Relaxed structures from a DFT study of Hf on Al's site next to interstitial H in Al2O3 (C2/m)

They can include metastable forms, forms that only their symmetry keeps from distorting, and reference structures, such as a clean host or a free molecule. Many lattices were held, and may come from another functional. Learned potentials proposed many of the starting structures, and made any amorphous part.

A supercell with the defect (39 Al, 1 H, 1 Hf and 60 O atoms, charge -1, net moment 1 μB), relaxed in r2SCAN:
101
Lattice="4.5511 -7.275 5.4425 -4.5511 -7.275 -5.4425 2.7066 0 -10.9108" pbc="T T T"
Al -1.161 -7.292 -14.723
O -0.77 -7.283 -13.017
Al -1.096 -8.743 -11.893
Al -1.102 -5.824 -11.886
O 0.752 -11.64 -11.312
O 0.743 -8.735 -11.272
O 0.733 -5.821 -11.27
O 0.733 -2.91 -11.27
O -1.24 -7.288 -10.524
Al 0.629 -10.175 -9.94
Al 0.595 -7.275 -9.906
Al 0.595 -4.366 -9.916
O 2.476 -13.131 -9.626
O 2.475 -10.15 -9.625
O 2.441 -7.269 -9.584
O 2.456 -4.365 -9.636
O 2.44 -1.462 -9.584
Al 3.333 -11.641 -9.295
Al 3.39 -8.714 -9.281
Al -2.532 -7.327 -9.266
Al 3.394 -5.818 -9.325
Al 3.393 -2.913 -9.325
O 0.552 -11.641 -8.861
O 0.305 -8.732 -8.782
O 0.289 -5.814 -8.777
O 0.289 -2.918 -8.777
O 3.758 -11.64 -7.591
O 3.781 -8.723 -7.575
O -2.141 -7.216 -7.563
O 3.782 -5.824 -7.615
O 3.782 -2.907 -7.615
Al 0.676 -11.64 -7.1
Al 0.675 -8.734 -7.065
Al 0.678 -5.818 -7.064
Al 0.678 -2.914 -7.063
O 1.625 -13.104 -6.771
O 1.626 -10.178 -6.771
O 1.62 -7.273 -6.797
O 1.632 -4.366 -6.804
O 1.621 -1.459 -6.797
Al 3.455 -7.263 -6.452
Al -2.447 -5.794 -6.454
Al 3.482 -4.366 -6.481
Al 3.449 -10.182 -6.444
Al -2.468 -8.616 -6.379
O -0.588 -8.696 -5.795
O 5.294 -7.271 -5.83
O -0.633 -5.817 -5.838
O -0.634 -2.913 -5.838
O -0.409 -11.64 -5.607
O 3.303 -11.641 -5.092
O 3.311 -8.718 -5.081
O -2.594 -7.263 -5.071
O 3.329 -5.82 -5.131
O 3.328 -2.911 -5.132
Al 5.146 -8.732 -4.463
Al -0.734 -7.261 -4.466
Al 5.181 -5.832 -4.498
Al -0.83 -4.365 -4.462
Al -0.734 -10.167 -4.4
O 1.087 -7.228 -4.171
O 0.943 -4.365 -4.226
O 1.086 -1.501 -4.171
O 1.1 -13.129 -4.09
O 1.1 -10.151 -4.09
Al 2.003 -11.64 -3.853
Al 2.038 -5.731 -3.867
Al 2.037 -2.998 -3.867
Al 2.02 -8.677 -3.824
O -1.1 -11.64 -3.28
O -1.06 -8.707 -3.304
O 4.857 -7.275 -3.339
O -1.135 -5.84 -3.333
O -1.136 -2.891 -3.333
H 2.897 -4.365 -3.191
O 2.39 -6.184 -2.191
O 2.389 -2.546 -2.192
O 2.414 -11.64 -2.147
O 2.411 -8.789 -2.121
Al -0.66 -11.64 -1.603
Al -0.678 -8.737 -1.601
Al 5.227 -7.273 -1.621
Al -0.706 -5.837 -1.635
Al -0.706 -2.894 -1.635
O 0.207 -4.365 -1.44
O 0.265 -13.094 -1.324
O 0.265 -10.186 -1.323
O 0.23 -7.285 -1.289
Hf 2.373 -4.365 -1.294
O 0.23 -1.446 -1.289
Al 2.104 -10.211 -1.011
Al 2.083 -7.389 -0.937
O 3.963 -7.31 -0.352
O 1.926 -11.641 0.351
O 1.956 -8.743 0.372
O 2.004 -5.889 0.379
O 2.004 -2.842 0.379
Al 3.816 -8.744 0.976
Al 3.817 -5.838 1.043
O 3.491 -7.299 2.139
Al 3.873 -7.269 3.842

A supercell with the defect (39 Al, 1 H, 1 Hf and 60 O atoms, charge -1, net moment 1 μB), relaxed in HSE06:
101
Lattice="4.5511 -7.275 5.4425 -4.5511 -7.275 -5.4425 2.7066 0 -10.9108" pbc="T T T"
Al -1.162 -7.292 -14.722
O -0.774 -7.283 -13.017
Al -1.097 -8.744 -11.893
Al -1.102 -5.824 -11.887
O 0.751 -11.64 -11.314
O 0.743 -8.736 -11.273
O 0.733 -5.82 -11.272
O 0.733 -2.911 -11.272
O -1.24 -7.288 -10.521
Al 0.629 -10.175 -9.94
Al 0.595 -7.274 -9.906
Al 0.597 -4.365 -9.916
O 2.477 -13.131 -9.625
O 2.476 -10.15 -9.625
O 2.442 -7.269 -9.585
O 2.457 -4.365 -9.637
O 2.442 -1.462 -9.585
Al 3.331 -11.64 -9.295
Al 3.389 -8.714 -9.28
Al -2.534 -7.327 -9.266
Al 3.392 -5.818 -9.324
Al 3.392 -2.913 -9.324
O 0.553 -11.641 -8.861
O 0.308 -8.731 -8.782
O 0.294 -5.814 -8.778
O 0.294 -2.917 -8.778
O 3.755 -11.64 -7.591
O 3.778 -8.723 -7.575
O -2.145 -7.216 -7.563
O 3.777 -5.823 -7.614
O 3.778 -2.907 -7.614
Al 0.68 -11.64 -7.101
Al 0.676 -8.734 -7.065
Al 0.68 -5.818 -7.064
Al 0.68 -2.913 -7.064
O 1.625 -13.104 -6.771
O 1.626 -10.177 -6.772
O 1.619 -7.273 -6.797
O 1.631 -4.366 -6.804
O 1.619 -1.458 -6.796
Al 3.454 -7.262 -6.451
Al -2.447 -5.794 -6.454
Al 3.481 -4.365 -6.48
Al 3.449 -10.182 -6.445
Al -2.47 -8.616 -6.38
O -0.588 -8.696 -5.797
O 5.293 -7.27 -5.831
O -0.633 -5.818 -5.841
O -0.633 -2.913 -5.841
O -0.412 -11.64 -5.613
O 3.304 -11.64 -5.09
O 3.312 -8.719 -5.079
O -2.594 -7.265 -5.069
O 3.328 -5.82 -5.13
O 3.327 -2.911 -5.13
Al 5.147 -8.732 -4.463
Al -0.733 -7.262 -4.467
Al 5.181 -5.832 -4.498
Al -0.827 -4.365 -4.462
Al -0.733 -10.167 -4.4
O 1.088 -7.229 -4.172
O 0.946 -4.365 -4.226
O 1.087 -1.501 -4.172
O 1.101 -13.128 -4.092
O 1.101 -10.152 -4.092
Al 2.002 -11.64 -3.853
Al 2.037 -5.732 -3.865
Al 2.036 -2.998 -3.865
Al 2.018 -8.678 -3.824
O -1.094 -11.64 -3.281
O -1.056 -8.708 -3.304
O 4.86 -7.275 -3.34
O -1.132 -5.841 -3.335
O -1.132 -2.89 -3.335
H 2.909 -4.365 -3.182
O 2.383 -6.181 -2.187
O 2.382 -2.549 -2.187
O 2.41 -11.64 -2.147
O 2.406 -8.79 -2.121
Al -0.659 -11.64 -1.603
Al -0.677 -8.738 -1.601
Al 5.227 -7.272 -1.622
Al -0.705 -5.837 -1.637
Al -0.705 -2.894 -1.637
O 0.206 -4.366 -1.443
O 0.264 -13.094 -1.322
O 0.264 -10.187 -1.322
O 0.226 -7.286 -1.288
Hf 2.37 -4.365 -1.291
O 0.227 -1.445 -1.288
Al 2.104 -10.211 -1.012
Al 2.081 -7.39 -0.938
O 3.963 -7.31 -0.354
O 1.928 -11.64 0.352
O 1.956 -8.741 0.373
O 2.004 -5.887 0.381
O 2.004 -2.844 0.382
Al 3.817 -8.743 0.975
Al 3.818 -5.838 1.043
O 3.495 -7.298 2.138
Al 3.874 -7.268 3.842

A supercell with the defect (39 Al, 1 H, 1 Hf and 60 O atoms, charge -1, net moment 1 μB), relaxed in PBEsol:
101
Lattice="4.5511 -7.275 5.4425 -4.5511 -7.275 -5.4425 2.7066 0 -10.9108" pbc="T T T"
Al -1.154 -7.293 -14.717
O -0.749 -7.282 -13.012
Al -1.096 -8.741 -11.892
Al -1.097 -5.823 -11.883
O 0.752 -11.64 -11.308
O 0.743 -8.733 -11.265
O 0.737 -5.819 -11.26
O 0.738 -2.912 -11.26
O -1.241 -7.287 -10.528
Al 0.629 -10.173 -9.943
Al 0.595 -7.274 -9.904
Al 0.594 -4.365 -9.912
O 2.474 -13.136 -9.629
O 2.474 -10.145 -9.628
O 2.44 -7.268 -9.582
O 2.453 -4.365 -9.633
O 2.44 -1.463 -9.582
Al 3.329 -11.64 -9.292
Al 3.397 -8.713 -9.275
Al -2.528 -7.329 -9.264
Al 3.4 -5.816 -9.324
Al 3.4 -2.914 -9.323
O 0.557 -11.641 -8.864
O 0.29 -8.732 -8.785
O 0.274 -5.815 -8.777
O 0.274 -2.917 -8.777
O 3.776 -11.641 -7.588
O 3.802 -8.724 -7.569
O -2.122 -7.216 -7.56
O 3.798 -5.826 -7.612
O 3.798 -2.905 -7.611
Al 0.679 -11.64 -7.102
Al 0.668 -8.74 -7.066
Al 0.674 -5.819 -7.063
Al 0.674 -2.912 -7.062
O 1.634 -13.103 -6.768
O 1.634 -10.178 -6.769
O 1.622 -7.277 -6.798
O 1.636 -4.366 -6.805
O 1.622 -1.455 -6.798
Al -2.448 -5.794 -6.452
Al 3.484 -4.366 -6.48
Al 3.454 -10.183 -6.441
Al -2.469 -8.616 -6.377
Al 3.455 -7.265 -6.45
O -0.59 -8.698 -5.787
O 5.294 -7.274 -5.822
O -0.633 -5.815 -5.828
O -0.633 -2.915 -5.828
O -0.413 -11.64 -5.615
O 3.303 -11.64 -5.096
O 3.311 -8.719 -5.086
O -2.595 -7.258 -5.076
O 3.328 -5.819 -5.135
O 3.327 -2.912 -5.136
Al 5.146 -8.732 -4.462
Al -0.738 -7.259 -4.466
Al 5.181 -5.834 -4.5
Al -0.836 -4.365 -4.461
Al -0.739 -10.164 -4.407
O 1.082 -7.228 -4.17
O 0.942 -4.365 -4.222
O 1.081 -1.502 -4.169
O 1.093 -13.13 -4.088
O 1.093 -10.15 -4.088
Al 2.004 -11.64 -3.852
Al 2.039 -5.732 -3.867
Al 2.039 -2.998 -3.867
Al 2.024 -8.676 -3.821
O -1.125 -11.64 -3.291
O -1.085 -8.705 -3.309
O 4.842 -7.274 -3.342
O -1.154 -5.838 -3.334
O -1.154 -2.893 -3.334
H 2.939 -4.365 -3.179
O 2.402 -6.186 -2.192
O 2.402 -2.544 -2.192
O 2.431 -11.64 -2.145
O 2.43 -8.79 -2.118
Al -0.667 -11.64 -1.613
Al -0.686 -8.737 -1.605
Al 5.219 -7.267 -1.623
Al -0.709 -5.836 -1.636
Al -0.709 -2.894 -1.635
O 0.22 -4.365 -1.438
O 0.266 -13.094 -1.331
O 0.267 -10.186 -1.331
O 0.232 -7.286 -1.292
Hf 2.367 -4.365 -1.299
O 0.233 -1.445 -1.292
Al 2.103 -10.212 -1.009
Al 2.081 -7.389 -0.935
O 3.961 -7.308 -0.344
O 1.919 -11.64 0.344
O 1.955 -8.748 0.366
O 2 -5.883 0.362
O 1.999 -2.848 0.363
Al 3.812 -8.746 0.976
Al 3.811 -5.841 1.036
O 3.466 -7.3 2.134
Al 3.865 -7.269 3.838

A supercell with the defect (39 Al, 1 H, 1 Hf and 60 O atoms, charge -1, net moment 1 μB), relaxed in RPBE:
101
Lattice="4.5511 -7.275 5.4425 -4.5511 -7.275 -5.4425 2.7066 0 -10.9108" pbc="T T T"
Al -1.155 -7.294 -14.718
O -0.738 -7.282 -13.017
Al -1.092 -8.741 -11.897
Al -1.095 -5.823 -11.888
O 0.757 -11.641 -11.308
O 0.748 -8.732 -11.264
O 0.74 -5.819 -11.259
O 0.74 -2.912 -11.259
O -1.246 -7.288 -10.53
Al 0.625 -10.172 -9.939
Al 0.59 -7.274 -9.9
Al 0.589 -4.365 -9.908
O 2.472 -13.135 -9.624
O 2.472 -10.146 -9.623
O 2.437 -7.268 -9.579
O 2.45 -4.365 -9.63
O 2.437 -1.464 -9.579
Al 3.331 -11.64 -9.292
Al 3.397 -8.713 -9.275
Al -2.527 -7.331 -9.263
Al 3.398 -5.817 -9.324
Al 3.399 -2.914 -9.324
O 0.542 -11.641 -8.861
O 0.277 -8.732 -8.781
O 0.259 -5.814 -8.772
O 0.259 -2.917 -8.772
O 3.789 -11.641 -7.593
O 3.814 -8.725 -7.574
O -2.103 -7.214 -7.565
O 3.811 -5.826 -7.617
O 3.812 -2.905 -7.617
Al 0.675 -11.64 -7.101
Al 0.667 -8.739 -7.066
Al 0.673 -5.819 -7.062
Al 0.673 -2.913 -7.062
O 1.634 -13.104 -6.773
O 1.634 -10.177 -6.773
O 1.624 -7.276 -6.802
O 1.638 -4.366 -6.81
O 1.624 -1.456 -6.802
Al 3.458 -7.265 -6.455
Al -2.442 -5.793 -6.458
Al 3.488 -4.366 -6.486
Al 3.456 -10.183 -6.445
Al -2.463 -8.615 -6.382
O -0.584 -8.698 -5.783
O 5.299 -7.274 -5.822
O -0.628 -5.815 -5.826
O -0.628 -2.916 -5.826
O -0.403 -11.64 -5.604
O 3.297 -11.64 -5.097
O 3.305 -8.718 -5.087
O -2.6 -7.258 -5.078
O 3.324 -5.819 -5.138
O 3.323 -2.912 -5.139
Al 5.141 -8.733 -4.458
Al -0.742 -7.259 -4.461
Al 5.177 -5.835 -4.497
Al -0.842 -4.365 -4.455
Al -0.744 -10.164 -4.398
O 1.079 -7.226 -4.163
O 0.936 -4.365 -4.216
O 1.078 -1.503 -4.163
O 1.091 -13.132 -4.079
O 1.091 -10.148 -4.079
Al 2.002 -11.64 -3.852
Al 2.041 -5.73 -3.869
Al 2.04 -3 -3.869
Al 2.024 -8.674 -3.82
O -1.142 -11.64 -3.283
O -1.1 -8.704 -3.302
O 4.83 -7.275 -3.338
O -1.171 -5.838 -3.328
O -1.171 -2.892 -3.328
H 2.921 -4.365 -3.197
O 2.448 -11.64 -2.15
O 2.428 -6.193 -2.201
O 2.428 -2.537 -2.201
O 2.448 -8.791 -2.123
Al -0.665 -11.64 -1.611
Al -0.684 -8.736 -1.603
Al 5.218 -7.268 -1.623
Al -0.711 -5.836 -1.635
Al -0.71 -2.895 -1.635
O 0.219 -4.365 -1.441
O 0.27 -13.095 -1.336
O 0.27 -10.186 -1.336
O 0.237 -7.283 -1.299
Hf 2.38 -4.365 -1.305
O 0.238 -1.447 -1.299
Al 2.109 -10.212 -1.015
Al 2.087 -7.39 -0.939
O 3.967 -7.308 -0.341
O 1.915 -11.64 0.342
O 1.951 -8.747 0.364
O 1.996 -5.886 0.363
O 1.995 -2.845 0.364
Al 3.809 -8.747 0.981
Al 3.807 -5.842 1.045
O 3.451 -7.301 2.141
Al 3.867 -7.27 3.839
